Relaxed structures from a DFT study of these cases:
- an O vacancy with added H and OH near the interface of nitrided SiO2 on the polar faces of 4H-SiC
- an O vacancy near the interface of nitrided SiO2 on the polar faces of 4H-SiC

They can include metastable forms and reference structures, such as a clean host or a free molecule. Learned potentials proposed many of the starting structures, and made any amorphous part.

A periodic cell (C83H5N13O62Si122), relaxed in r2SCAN:
285
Lattice="11.0972 0 0 -0.4268 11.089 0 -0.4669 -0.38 26.8402" pbc="T T T"
C 7.987 0.702 0.548
C 2.029 2.058 0.715
C 3.288 7.287 0.694
C 0.211 7.946 0.685
C 10.132 2.937 0.798
C 6.342 6.514 0.755
N 5.007 1.377 0.925
C 1.218 5.057 0.865
N 8.376 8.785 0.886
N 5.407 9.565 0.866
N 2.451 10.249 0.942
N 10.545 10.97 0.898
N 7.096 3.607 0.971
N 4.195 4.283 0.972
N 9.252 5.822 1.005
Si 9.731 1.134 1.31
Si 5.029 7.852 1.28
Si 1.996 8.55 1.331
Si 10.048 9.288 1.294
Si 7.105 10.007 1.255
Si 1.578 0.323 1.361
Si 6.682 1.902 1.353
Si 3.759 2.588 1.363
Si 0.766 3.331 1.426
Si 8.779 4.134 1.431
Si 5.844 4.776 1.436
Si 2.947 5.514 1.427
Si 8.051 7.075 1.402
Si 4.14 10.757 1.362
Si -0.156 6.248 1.465
C 9.685 1.133 3.214
C 6.711 1.856 3.244
C 4.995 7.772 3.197
C 1.994 8.497 3.228
C 10.127 9.238 3.209
C 7.13 10.028 3.185
C 4.143 10.733 3.249
C 1.579 0.378 3.25
C 3.714 2.591 3.259
C 0.747 3.333 3.293
C 8.833 4.087 3.298
C 5.857 4.827 3.302
C 2.884 5.563 3.294
C -0.118 6.287 3.316
C 7.981 7.056 3.277
Si 8.839 10.486 3.845
Si 6.278 0.14 3.878
Si 3.288 0.869 3.892
Si 0.301 1.604 3.885
Si 8.408 2.352 3.889
Si 5.428 3.089 3.899
Si 2.455 3.828 3.913
Si 10.549 4.56 3.922
Si 7.558 5.328 3.92
Si 4.585 6.062 3.904
Si 1.593 6.786 3.906
Si 9.691 7.538 3.904
Si 6.701 8.297 3.858
Si 3.712 9.006 3.863
Si 0.723 9.738 3.872
C 6.277 0.138 5.78
C 3.291 0.874 5.787
C 0.301 1.607 5.777
C 8.413 2.351 5.783
C 5.433 3.093 5.788
C 2.449 3.834 5.797
C 10.55 4.569 5.801
C 7.559 5.324 5.801
C 4.582 6.063 5.792
C 1.59 6.791 5.796
C 9.69 7.538 5.79
C 6.696 8.283 5.768
C 3.712 9.005 5.771
C 0.728 9.737 5.771
C 8.837 10.48 5.753
Si 1.582 0.371 6.397
Si 9.69 1.11 6.393
Si 6.708 1.859 6.415
Si 3.729 2.6 6.411
Si 0.737 3.335 6.407
Si 8.834 4.084 6.405
Si 5.854 4.824 6.419
Si 2.877 5.563 6.413
Si -0.126 6.305 6.407
Si 7.98 7.051 6.414
Si 4.996 7.785 6.414
Si 2.009 8.514 6.418
Si 10.119 9.259 6.408
Si 7.13 10 6.404
Si 4.142 10.73 6.411
C 1.584 0.367 8.279
C 9.69 1.106 8.274
C 6.708 1.863 8.306
C 3.735 2.604 8.291
C 0.737 3.338 8.289
C 8.828 4.09 8.279
C 5.849 4.822 8.309
C 2.879 5.564 8.293
C -0.13 6.312 8.283
C 7.981 7.048 8.306
C 4.993 7.779 8.307
C 2.007 8.514 8.317
C 10.12 9.264 8.304
C 7.128 9.998 8.3
C 4.14 10.73 8.31
Si -0.117 -0.101 8.937
Si 7.988 0.632 8.937
Si 5.001 1.369 8.943
Si 2.036 2.081 8.888
Si 10.095 2.839 8.868
Si 7.131 3.593 8.937
Si 4.145 4.329 8.947
Si 1.164 5.097 8.889
Si 9.27 5.809 8.925
Si 6.273 6.548 8.941
Si 0.293 8.025 8.948
Si 8.413 8.775 8.936
Si 5.42 9.497 8.944
Si 3.288 7.282 8.953
Si 2.429 10.238 8.952
C 10.088 2.838 10.718
C -0.111 -0.089 10.847
C 7.989 0.637 10.839
C 4.998 1.371 10.842
C 2.047 2.072 10.751
C 7.139 3.598 10.834
C 1.165 5.109 10.752
C 9.275 5.809 10.821
C 6.275 6.546 10.838
C 8.415 8.784 10.83
C 5.413 9.486 10.844
C 4.147 4.332 10.858
C 3.277 7.274 10.86
C 0.28 8.024 10.858
C 2.421 10.233 10.863
Si 0.734 3.337 11.155
Si 8.869 4.074 11.428
Si 7.993 7.05 11.429
Si 1.591 0.399 11.505
Si 9.707 1.151 11.454
Si 6.705 1.875 11.462
Si 3.706 2.605 11.468
Si 5.866 4.823 11.482
Si 2.845 5.545 11.491
Si -0.121 6.284 11.484
Si 4.983 7.753 11.489
Si 1.984 8.501 11.489
Si 10.117 9.287 11.479
Si 7.119 10.001 11.454
Si 4.137 10.729 11.463
C 0.737 3.33 12.881
C 6.694 1.883 13.348
C 8.907 4.066 13.328
C 8.003 7.059 13.292
C 7.107 10.006 13.34
C 4.134 10.716 13.346
C 9.72 1.181 13.371
C 3.691 2.617 13.378
C 5.907 4.83 13.399
C 2.823 5.508 13.433
C -0.127 6.263 13.442
C 4.962 7.721 13.411
C 1.966 8.492 13.376
C 10.109 9.322 13.388
C 1.593 0.422 13.499
Si 0.361 1.841 13.907
Si 2.215 3.741 13.895
Si -0.376 4.396 13.885
Si 7.669 5.334 13.919
Si 6.696 8.252 13.947
Si 3.684 8.99 13.932
Si 6.257 0.153 13.951
Si 3.338 0.892 14.015
Si 8.41 2.387 13.957
Si 5.426 3.126 14.006
Si 9.675 7.593 13.958
Si 8.792 10.56 13.962
Si 4.552 5.959 14.06
Si 1.567 6.741 14.087
Si 0.715 9.751 14.075
C 0.727 3.31 15.201
H 6.709 8.218 15.424
O 7.958 5.466 15.536
O 3.64 0.985 15.637
O 8.341 2.429 15.593
O 3.488 8.941 15.558
O 8.546 10.686 15.589
N 6.239 0.299 15.691
O 4.55 5.659 15.701
N 9.505 7.789 15.674
N 5.386 3.083 15.764
N 0.737 9.44 15.827
N 1.626 6.805 15.871
H 9.098 2.736 16.098
Si 5.08 1.44 16.305
H 0.727 3.292 16.292
Si 2.134 8.447 16.305
Si 8.976 6.342 16.438
Si 7.199 10.815 16.538
Si 5.022 4.478 16.739
O 10.342 5.454 16.72
Si -0.624 8.793 16.705
H 6.979 9.477 17.088
Si 0.603 6.268 17.185
O 6.126 5.177 17.716
O 0.023 7.697 17.731
O 7.807 0.753 17.782
O 3.931 3.916 17.843
O 8.206 6.796 17.756
O 2.593 8.437 17.834
O 9.756 9.705 17.842
O 4.908 1.49 17.922
Si 6.871 6.347 18.54
O 1.155 5.661 18.608
O 0.293 0.655 18.837
Si 4.011 2.574 18.763
O 5.951 7.665 18.754
O 2.524 1.989 18.991
Si 10.013 10.482 19.235
Si 7.606 0.377 19.338
Si 2.465 8.852 19.377
O 2.086 10.424 19.402
O 6.015 10.331 19.486
Si 1.729 0.741 19.591
O 9.017 -0.216 19.825
Si 5.524 8.808 19.825
O 7.447 5.78 19.932
Si 0.681 6.374 20.03
O 3.93 8.747 20.038
O 7.429 1.764 20.143
O 10.141 6.216 20.123
O 1.419 7.836 20.098
O 4.648 2.795 20.224
O -0.372 9.806 20.565
Si 8.808 5.527 20.77
O 8.943 3.902 20.92
O 1.408 0.865 21.19
O 6.196 8.382 21.227
Si 7.926 2.716 21.368
O 1.195 5.645 21.389
Si 5.135 2.611 21.75
Si 0.206 10.665 21.84
O 6.551 3.385 21.929
O 5.449 1.069 22.165
O 8.563 6.184 22.217
O 7.585 10.399 22.169
O 8.648 1.816 22.51
Si 6.595 9.188 22.554
O 3.981 3.112 22.75
O 10.517 0.019 22.786
O 1.264 9.897 22.8
Si 8.961 0.306 23.008
Si 1.294 5.777 22.993
O 5.304 9.812 23.291
O 2.343 6.92 23.442
Si 5.276 0.245 23.548
O 1.832 4.369 23.548
Si 7.728 6.615 23.51
O 7.337 8.17 23.523
O 6.398 5.702 23.663
O -0.101 6.12 23.726
O 3.711 0.233 23.867
Si 3.184 3.655 24.036
Si 2.037 10.355 24.158
O 8.605 -0.002 24.576
O 4.589 7.311 24.687
O 6.13 0.883 24.791
O 4.201 4.673 24.777
Si 5.296 5.856 24.826
O 8.637 6.505 24.82
Si 2.993 7.521 24.786
O 2.582 9.058 24.929
O 1.505 0.123 25.128
O 2.647 2.529 25.067
Si 10.134 6.04 25.094
O -0.055 2.144 25.206
O 8.273 2.363 25.347
Si 7.596 0.866 25.517
O 10 4.457 25.461
Si 1.424 1.646 25.68
Si 9.739 2.902 25.82
O 2.529 6.699 26.117
O -0.283 7.141 26.114
O 6.129 5.86 26.205
H 0.797 4.682 26.615

A periodic cell (C83H5N13O62Si122, charge +2), relaxed in r2SCAN:
285
Lattice="11.0972 0 0 -0.4268 11.089 0 -0.4669 -0.38 26.8402" pbc="T T T"
C 7.986 0.7 0.539
C 2.028 2.055 0.708
C 6.338 6.508 0.742
C 3.282 7.275 0.671
C 0.216 7.935 0.666
C 10.131 2.935 0.789
N 5.007 1.374 0.921
C 1.217 5.05 0.859
N 8.38 8.783 0.884
N 5.408 9.566 0.862
N 2.453 10.249 0.939
N 10.545 10.967 0.894
N 7.095 3.603 0.968
N 4.193 4.277 0.97
N 9.25 5.82 1.004
Si 7.107 10.01 1.236
Si 1.578 0.326 1.346
Si 9.727 1.134 1.292
Si 6.683 1.897 1.338
Si 3.756 2.581 1.349
Si 5.031 7.859 1.266
Si 1.997 8.56 1.321
Si 10.049 9.29 1.28
Si 4.143 10.759 1.349
Si 0.765 3.323 1.413
Si 8.778 4.128 1.416
Si 5.841 4.768 1.424
Si 2.944 5.502 1.416
Si 8.053 7.074 1.392
Si -0.156 6.238 1.453
C 1.581 0.374 3.244
C 9.687 1.128 3.205
C 6.712 1.852 3.237
C 4.993 7.767 3.185
C 1.997 8.49 3.218
C 10.131 9.232 3.201
C 7.131 10.024 3.177
C 4.145 10.73 3.244
C 3.715 2.586 3.254
C 0.747 3.328 3.286
C 8.833 4.082 3.291
C 5.856 4.822 3.296
C 2.883 5.558 3.289
C -0.118 6.282 3.309
C 7.979 7.052 3.272
Si 6.701 8.297 3.85
Si 8.836 10.487 3.834
Si 6.277 0.139 3.87
Si 3.287 0.868 3.884
Si 0.299 1.603 3.875
Si 8.407 2.35 3.879
Si 5.426 3.085 3.89
Si 2.454 3.823 3.904
Si 10.547 4.555 3.911
Si 7.557 5.323 3.91
Si 4.583 6.058 3.895
Si 1.591 6.781 3.897
Si 9.691 7.534 3.895
Si 3.713 9.008 3.857
Si 0.721 9.741 3.865
C 8.839 10.473 5.745
C 6.279 0.132 5.775
C 3.293 0.868 5.784
C 0.302 1.601 5.772
C 8.415 2.344 5.776
C 5.435 3.087 5.784
C 2.451 3.828 5.792
C 10.551 4.563 5.795
C 7.56 5.318 5.795
C 4.583 6.058 5.786
C 1.591 6.786 5.79
C 9.69 7.532 5.785
C 6.696 8.278 5.762
C 3.714 8.999 5.766
C 0.73 9.73 5.767
Si 1.586 0.365 6.394
Si 9.694 1.102 6.387
Si 6.712 1.852 6.41
Si 3.732 2.593 6.407
Si 0.741 3.328 6.401
Si 8.838 4.075 6.399
Si 5.857 4.816 6.414
Si 2.881 5.555 6.408
Si -0.122 6.295 6.401
Si 7.982 7.041 6.408
Si 4.999 7.775 6.41
Si 2.013 8.505 6.416
Si 10.121 9.25 6.405
Si 7.132 9.991 6.399
Si 4.146 10.723 6.408
C 1.583 0.363 8.279
C 9.69 1.1 8.269
C 6.708 1.859 8.303
C 3.735 2.601 8.29
C 0.737 3.333 8.285
C 8.828 4.085 8.275
C 5.85 4.818 8.305
C 2.879 5.559 8.289
C -0.131 6.307 8.279
C 7.981 7.044 8.302
C 4.993 7.775 8.304
C 2.007 8.51 8.316
C 10.121 9.259 8.301
C 7.128 9.993 8.297
C 4.14 10.726 8.308
Si -0.115 -0.109 8.942
Si 7.99 0.624 8.938
Si 5.004 1.361 8.945
Si 2.04 2.075 8.893
Si 10.098 2.83 8.868
Si 7.135 3.586 8.936
Si 4.151 4.323 8.949
Si 1.169 5.09 8.89
Si 9.274 5.801 8.926
Si 6.277 6.54 8.942
Si 8.416 8.767 8.938
Si 5.423 9.488 8.946
Si 3.291 7.274 8.956
Si 0.296 8.017 8.952
Si 2.433 10.23 8.957
C 10.085 2.833 10.717
C -0.112 -0.092 10.85
C 7.989 0.633 10.837
C 4.996 1.368 10.841
C 2.05 2.067 10.756
C 7.139 3.595 10.829
C 1.164 5.108 10.75
C 9.275 5.806 10.819
C 6.275 6.544 10.836
C 8.415 8.781 10.828
C 5.411 9.483 10.843
C 4.148 4.331 10.856
C 3.277 7.271 10.86
C 0.278 8.019 10.857
C 2.42 10.231 10.864
Si 0.725 3.34 11.162
Si 8.864 4.075 11.436
Si 7.99 7.05 11.437
Si 1.586 0.4 11.525
Si 9.702 1.151 11.469
Si 6.701 1.877 11.467
Si 3.705 2.608 11.482
Si 5.863 4.824 11.489
Si 2.839 5.544 11.502
Si -0.125 6.282 11.498
Si 4.978 7.751 11.5
Si 1.978 8.499 11.499
Si 10.114 9.286 11.49
Si 7.115 10 11.462
Si 4.133 10.73 11.473
C 0.743 3.317 12.884
C 6.696 1.878 13.343
C 8.909 4.057 13.325
C 8.006 7.055 13.294
C 7.108 9.999 13.339
C 4.136 10.713 13.349
C 9.72 1.174 13.381
C 3.698 2.619 13.386
C 5.913 4.826 13.398
C 2.825 5.503 13.432
C -0.123 6.252 13.445
C 4.963 7.715 13.415
C 1.967 8.486 13.376
C 10.111 9.316 13.388
C 1.596 0.419 13.506
Si 0.356 1.844 13.934
Si 2.209 3.742 13.913
Si -0.377 4.386 13.913
Si 7.673 5.332 13.923
Si 3.679 8.988 13.944
Si 6.26 0.15 13.963
Si 3.339 0.894 14.031
Si 8.413 2.382 13.973
Si 5.434 3.123 14.019
Si 9.676 7.59 13.972
Si 6.696 8.249 13.96
Si 8.79 10.553 13.977
Si 4.551 5.954 14.071
Si 1.566 6.739 14.105
Si 0.713 9.746 14.093
C 0.735 3.312 15.21
H 6.707 8.214 15.435
O 7.966 5.439 15.538
O 3.654 1 15.643
O 8.539 2.391 15.599
O 3.482 8.948 15.563
O 8.543 10.657 15.595
N 6.252 0.294 15.694
O 4.549 5.636 15.699
N 9.5 7.778 15.677
N 5.459 3.076 15.779
N 0.731 9.432 15.832
N 1.638 6.804 15.874
H 7.899 2.884 16.122
Si 5.095 1.429 16.325
H 0.713 3.291 16.298
Si 2.133 8.448 16.325
Si 8.99 6.322 16.446
Si 7.206 10.797 16.56
O 10.363 5.448 16.7
Si -0.633 8.785 16.718
Si 5.03 4.474 16.758
H 6.975 9.46 17.102
Si 0.613 6.259 17.195
O 6.139 5.169 17.719
O 0.03 7.69 17.728
O 7.786 0.756 17.784
O 3.93 3.897 17.83
O 8.218 6.773 17.758
O 2.597 8.44 17.845
O 9.738 9.691 17.846
O 4.92 1.486 17.933
O 1.167 5.654 18.609
Si 6.884 6.341 18.556
O 0.319 0.624 18.819
Si 4.014 2.567 18.777
O 5.969 7.662 18.751
O 2.534 1.978 18.998
Si 10.019 10.478 19.236
Si 7.608 0.381 19.351
Si 2.479 8.844 19.397
O 2.112 10.416 19.428
O 6.027 10.323 19.493
Si 1.739 0.727 19.599
O 9.029 -0.196 19.822
Si 5.539 8.799 19.832
O 7.459 5.772 19.942
Si 0.693 6.362 20.037
O 3.946 8.724 20.044
O 7.427 1.77 20.148
O 10.154 6.207 20.126
O 1.427 7.825 20.104
O 4.659 2.813 20.226
O -0.373 9.792 20.563
Si 8.823 5.522 20.78
O 8.954 3.9 20.936
O 1.4 0.857 21.192
O 6.214 8.367 21.23
Si 7.934 2.715 21.378
O 1.212 5.626 21.389
Si 5.144 2.615 21.753
Si 0.206 10.652 21.838
O 6.56 3.382 21.944
O 5.442 1.068 22.159
O 8.578 6.192 22.223
O 7.585 10.398 22.165
O 8.657 1.811 22.515
Si 6.599 9.186 22.553
O 10.521 0 22.794
O 3.988 3.116 22.753
O 1.267 9.884 22.799
Si 8.968 0.298 23.003
Si 1.31 5.767 22.989
O 5.302 9.806 23.284
O 2.365 6.91 23.435
Si 5.272 0.239 23.538
Si 7.736 6.625 23.509
O 7.339 8.177 23.537
O 1.836 4.366 23.569
O 6.408 5.708 23.666
O -0.083 6.127 23.723
O 3.711 0.225 23.872
Si 3.193 3.652 24.04
Si 2.035 10.346 24.153
O 8.61 -0.004 24.575
O 4.595 7.308 24.725
O 6.125 0.879 24.785
O 4.208 4.67 24.791
Si 5.305 5.85 24.822
O 8.646 6.514 24.826
Si 2.999 7.522 24.775
O 2.572 9.05 24.94
O 1.505 0.114 25.132
O 2.659 2.524 25.076
Si 10.141 6.037 25.076
O -0.051 2.144 25.2
O 8.269 2.367 25.345
Si 7.593 0.867 25.495
O 10.006 4.461 25.465
Si 1.428 1.641 25.663
Si 9.739 2.901 25.802
O 2.523 6.692 26.116
O -0.27 7.145 26.11
O 6.142 5.852 26.207
H 0.796 4.671 26.609

A periodic cell (C83H5N13O62Si122), relaxed in r2SCAN:
285
Lattice="11.0972 0 0 -0.4268 11.089 0 -0.4669 -0.38 26.8402" pbc="T T T"
C 7.987 0.704 0.55
C 2.03 2.059 0.715
C 3.289 7.289 0.694
C 0.211 7.947 0.683
C 10.134 2.938 0.799
C 6.343 6.515 0.754
N 5.007 1.377 0.925
C 1.219 5.058 0.865
N 8.376 8.786 0.886
N 5.407 9.566 0.866
N 2.451 10.249 0.941
N 10.545 10.971 0.897
N 7.097 3.607 0.971
N 4.195 4.284 0.972
N 9.252 5.823 1.004
Si 9.731 1.135 1.31
Si 5.03 7.853 1.28
Si 1.996 8.551 1.331
Si 10.048 9.288 1.294
Si 7.105 10.008 1.254
Si 1.578 0.324 1.361
Si 6.682 1.903 1.354
Si 3.76 2.588 1.363
Si 0.767 3.332 1.427
Si 8.779 4.135 1.43
Si 5.844 4.776 1.435
Si 2.947 5.515 1.427
Si 8.051 7.076 1.402
Si 4.141 10.758 1.362
Si -0.156 6.249 1.464
C 1.579 0.378 3.25
C 9.685 1.133 3.214
C 6.71 1.857 3.244
C 4.995 7.773 3.197
C 1.993 8.497 3.228
C 10.127 9.239 3.208
C 7.13 10.029 3.185
C 4.143 10.733 3.249
C 3.714 2.591 3.259
C 0.747 3.333 3.293
C 8.833 4.087 3.298
C 5.857 4.828 3.301
C 2.884 5.563 3.294
C -0.118 6.287 3.316
C 7.981 7.057 3.277
Si 8.838 10.486 3.845
Si 6.277 0.14 3.878
Si 3.288 0.869 3.892
Si 0.301 1.604 3.885
Si 8.408 2.352 3.889
Si 5.427 3.089 3.899
Si 2.455 3.829 3.913
Si 10.548 4.561 3.921
Si 7.558 5.328 3.92
Si 4.585 6.063 3.904
Si 1.593 6.786 3.906
Si 9.691 7.538 3.903
Si 6.7 8.298 3.858
Si 3.711 9.006 3.862
Si 0.723 9.739 3.872
C 6.276 0.138 5.78
C 3.29 0.873 5.787
C 0.3 1.607 5.778
C 8.412 2.35 5.783
C 5.432 3.093 5.788
C 2.448 3.834 5.796
C 10.549 4.569 5.801
C 7.558 5.324 5.801
C 4.581 6.063 5.792
C 1.588 6.791 5.795
C 9.689 7.538 5.79
C 6.695 8.283 5.767
C 3.711 9.004 5.771
C 0.727 9.737 5.771
C 8.836 10.48 5.753
Si 1.581 0.371 6.397
Si 9.689 1.11 6.393
Si 6.707 1.859 6.415
Si 3.728 2.6 6.41
Si 0.736 3.335 6.407
Si 8.833 4.083 6.404
Si 5.852 4.823 6.418
Si 2.876 5.563 6.412
Si -0.127 6.305 6.407
Si 7.979 7.051 6.413
Si 4.994 7.784 6.413
Si 2.007 8.514 6.418
Si 10.118 9.259 6.409
Si 7.129 9.999 6.403
Si 4.141 10.729 6.41
C 1.582 0.367 8.28
C 9.688 1.105 8.274
C 6.706 1.862 8.306
C 3.732 2.604 8.29
C 0.735 3.337 8.289
C 8.827 4.089 8.278
C 5.848 4.821 8.307
C 2.877 5.562 8.291
C -0.132 6.311 8.283
C 7.981 7.047 8.306
C 4.991 7.779 8.306
C 2.004 8.513 8.316
C 10.119 9.264 8.305
C 7.126 9.996 8.3
C 4.138 10.729 8.309
Si -0.119 -0.102 8.938
Si 7.986 0.63 8.937
Si 4.997 1.368 8.94
Si 2.034 2.081 8.889
Si 10.093 2.838 8.868
Si 7.13 3.592 8.935
Si 4.144 4.329 8.946
Si 1.162 5.096 8.889
Si 9.269 5.807 8.924
Si 6.272 6.547 8.939
Si 0.29 8.025 8.949
Si 8.412 8.775 8.937
Si 5.419 9.497 8.943
Si 3.285 7.28 8.95
Si 2.428 10.237 8.952
C 10.085 2.837 10.719
C -0.114 -0.09 10.849
C 7.987 0.635 10.84
C 4.992 1.369 10.838
C 2.044 2.072 10.752
C 7.136 3.596 10.831
C 1.162 5.108 10.753
C 9.274 5.804 10.821
C 6.275 6.545 10.834
C 8.414 8.782 10.832
C 5.412 9.486 10.845
C 4.145 4.332 10.856
C 3.273 7.272 10.855
C 0.276 8.023 10.86
C 2.419 10.232 10.864
Si 0.73 3.336 11.158
Si 8.865 4.071 11.432
Si 7.995 7.046 11.425
Si 1.588 0.399 11.507
Si 9.704 1.151 11.455
Si 6.699 1.873 11.453
Si 3.704 2.605 11.467
Si 5.865 4.823 11.478
Si 2.842 5.543 11.489
Si -0.124 6.281 11.487
Si 4.979 7.75 11.481
Si 1.982 8.498 11.487
Si 10.116 9.287 11.483
Si 7.118 9.998 11.458
Si 4.135 10.728 11.462
C 0.73 3.329 12.883
C 6.678 1.878 13.33
C 8.901 4.063 13.335
C 8.007 7.053 13.285
C 4.131 10.713 13.347
C 9.719 1.18 13.368
C 3.687 2.619 13.379
C 5.906 4.831 13.395
C 2.82 5.506 13.431
C -0.132 6.261 13.448
C 4.956 7.715 13.394
C 1.966 8.488 13.375
C 10.109 9.324 13.397
C 7.108 10.001 13.351
C 1.592 0.423 13.502
Si 6.254 0.153 13.946
Si 0.355 1.843 13.915
Si 2.208 3.742 13.897
Si -0.384 4.391 13.896
Si 7.668 5.333 13.919
Si 6.69 8.234 13.933
Si 3.685 8.983 13.927
Si 3.337 0.894 14.014
Si 8.396 2.376 13.961
Si 5.424 3.126 13.997
Si 9.673 7.593 13.961
Si 8.793 10.569 13.968
Si 4.549 5.958 14.053
Si 1.564 6.737 14.088
Si 0.721 9.75 14.075
C 0.723 3.314 15.206
H 8.39 2.415 15.442
H 6.682 8.131 15.393
O 7.961 5.457 15.54
O 3.646 0.993 15.636
O 3.501 8.926 15.554
O 8.552 10.766 15.595
N 6.254 0.334 15.684
O 4.548 5.658 15.695
N 9.501 7.797 15.684
N 5.417 3.088 15.76
N 0.758 9.435 15.827
N 1.624 6.796 15.873
Si 5.081 1.451 16.304
H 0.711 3.293 16.296
Si 2.152 8.434 16.307
Si 8.966 6.346 16.446
Si 7.631 -0.222 16.535
Si 5.021 4.479 16.732
Si -0.594 8.79 16.703
O 10.325 5.469 16.756
Si 0.605 6.265 17.194
H 7.605 8.757 17.242
O 6.905 9.41 17.154
O 6.126 5.164 17.713
O 8.139 6.86 17.725
O 0.037 7.7 17.739
O 7.77 0.811 17.776
O 3.925 3.914 17.829
O 2.61 8.422 17.837
O 9.776 9.708 17.829
O 4.905 1.496 17.919
O 1.167 5.66 18.613
Si 6.846 6.333 18.559
O 0.271 0.676 18.845
Si 4.006 2.578 18.759
O 5.895 7.603 18.848
O 2.519 1.994 18.985
Si 10.004 10.492 19.229
Si 7.581 0.387 19.333
Si 2.459 8.859 19.374
O 2.054 10.424 19.364
O 5.98 10.363 19.549
Si 1.717 0.748 19.581
O 8.988 -0.243 19.784
O 7.488 5.734 19.902
Si 5.507 8.823 19.852
Si 0.694 6.374 20.034
O 10.155 6.213 20.125
O 1.414 7.844 20.099
O 3.91 8.781 20.062
O 7.446 1.772 20.151
O 4.647 2.802 20.219
O -0.388 9.821 20.567
Si 8.828 5.518 20.776
O 8.969 3.9 20.959
O 1.417 0.865 21.184
O 6.183 8.394 21.253
Si 7.932 2.72 21.381
O 1.211 5.646 21.391
Si 5.137 2.622 21.747
Si 0.205 10.675 21.839
O 6.553 3.398 21.922
O 5.455 1.084 22.171
O 8.554 6.209 22.202
O 7.609 10.395 22.173
O 8.638 1.82 22.53
Si 6.604 9.201 22.571
O 3.981 3.124 22.745
O 10.525 0.041 22.793
O 1.262 9.902 22.798
Si 8.966 0.311 23.019
Si 1.299 5.78 22.996
O 5.324 9.834 23.315
O 2.346 6.925 23.444
Si 7.727 6.623 23.507
O 7.341 8.179 23.541
Si 5.28 0.263 23.555
O 1.833 4.374 23.556
O 6.398 5.71 23.659
O -0.1 6.123 23.72
O 3.712 0.241 23.861
Si 3.187 3.659 24.037
Si 2.04 10.36 24.154
O 8.602 0.001 24.584
O 4.592 7.315 24.691
O 6.127 0.907 24.799
O 4.205 4.676 24.779
Si 5.299 5.86 24.825
O 8.639 6.496 24.814
Si 2.996 7.526 24.788
O 2.587 9.064 24.925
O 1.509 0.125 25.127
O 2.652 2.53 25.066
Si 10.137 6.041 25.091
O -0.051 2.145 25.206
O 8.277 2.37 25.35
Si 7.595 0.875 25.522
O 10.009 4.459 25.462
Si 1.428 1.648 25.68
Si 9.743 2.905 25.821
O 2.528 6.705 26.117
O -0.284 7.143 26.112
O 6.133 5.862 26.204
H 0.798 4.682 26.616
